DFT results

| Compound | Space group | Case | Method | Result | measured |
|---|---|---|---|---|---|
| trigonal SnZrS₂Se₂ | P3m1 | - | rev-vdW-DF2 | lattice constant a 3.727 Å; lattice constant c 12.11 Å; density 4.926 g/cm³; mean distance to the nearest neighbour 2.647 Å | - |
| rhombohedral MnCsCl₃ | R3m | - | PBEsol | lattice constant a 7.174 Å; lattice constant c 26.73 Å; density 3.691 g/cm³; mean distance to the nearest neighbour 2.705 Å | a = 7.29, c = 27.48 Å (MnCsCl3-I, rhombohedral, single crystal, X-ray diffraction); MnCsCl3 (MnCsCl3 I (rhombohedral, 9-layer), R-3m): density = 3.49 g/cm³ (X-ray density) |
| Ag5As | R32 | +1.6% biaxial strain in the (0001) plane | PBEsol | lattice constant a 5.113 Å; lattice constant c 13.68 Å; density 9.876 g/cm³; mean distance to the nearest neighbour 2.841 Å; shortest distance from As to its first shell of neighbours 2.847 Å; longest distance from As to its first shell of neighbours 2.952 Å | - |
| tetragonal KCsNO₈I | I4̄m2 | uniaxial strain ε = +2.4% along [110] | PBE | lattice constant a 5.870 Å; lattice constant c 13.71 Å; density 3.102 g/cm³; mean distance to the nearest neighbour 1.817 Å; shortest distance from Cs to its first shell of neighbours 3.217 Å; longest distance from Cs to its first shell of neighbours 3.488 Å | - |
| HfZrN | Cmmm | - | PBEsol | lattice constant a 7.482 Å; lattice constant b 7.602 Å; lattice constant c 3.249 Å; density 10.20 g/cm³; mean distance to the nearest neighbour 2.227 Å; shortest distance from Zr to its first shell of neighbours 2.246 Å | - |
| NiCr2O4 | Fd-3m | - | r²SCAN | lattice constant a 8.294 Å; density 5.277 g/cm³; mean distance to the nearest neighbour 1.964 Å; shortest distance from Ni to its first shell of neighbours 1.955 Å; longest distance from Ni to its first shell of neighbours 1.955 Å | a = 8.3 Å (spinel), density = 5.27 g/cm³ (spinel) |
| orthorhombic VTi₂HfO₈ | Pmmm | uniaxial strain ε = +1% along [001] | PBE | lattice constant a 3.024 Å; lattice constant b 6.599 Å; lattice constant c 6.701 Å; density 5.627 g/cm³; mean distance to the nearest neighbour 1.970 Å; shortest distance from O to its first shell of neighbours 1.927 Å | - |
| monoclinic ordered Hf₀.₂₅Ti₀.₇₅O₂ | C2/m | uniaxial strain ε = +1.5% along [010] | PBEsol | lattice constant a 9.223 Å; lattice constant b 6.119 Å; lattice constant c 4.630 Å; density 5.721 g/cm³; mean distance to the nearest neighbour 1.968 Å; shortest distance from Hf to its first shell of neighbours 2.055 Å | - |